1. Mg4Sn2SiGeN8 (P1, No. 1): PBE (remark: doubtful: it includes the strain energy of another functional's geometry) energy of mixing from Mg2SnSiN4 and Mg2SnGeN4 in the Pc structure 1.020 meV/atom